Simulation summary

- (0 1 0)-oriented Cd2Hg3Te6Zn surface [#8], 13.5 Å thin film: LDA surface energy γ 0.28 J/m2
- PdSe (palladium monoselenide) [#194], (11-20)-oriented surface, 3.8 Å thin film: GGA-PBEsol surface energy γ 0.55 J/m2
- (0 1 0)-oriented TaW surface [#65], 13.9 Å thin film: MACE-MPA-0 (machine-learned potential) surface energy γ 2.78 J/m2
- Ag (elemental silver), (1 1 1)-oriented surface, 9.4 Å thin film: SCC-DFTB (tight binding) surface energy γ 1.05 J/m2 [experimental value: Ag (Fm-3m): mean surface energy = 1.13 J/m²]
- (0 1 0)-oriented BiF2N2V surface [#65], 15.1 Å thin film: MACE-MPA-0 (machine-learned potential) surface energy γ 0.11 J/m2
- argutite (germanium oxide), (1 0 1)-oriented surface, 4.8 Å thin film: MACE-MPA-0 (machine-learned potential) surface energy γ 0.84 J/m2
- LiRh2As [Fm-3m], (110) surface, 6.2 Å film: SevenNet-0 (machine-learned potential) surface energy γ 1.12 J/m2
- (11-20)-oriented CNNb2 surface [#166], 7.8 Å thin film: PET-OMAD-S (machine-learned potential) surface energy γ 2.88 J/m2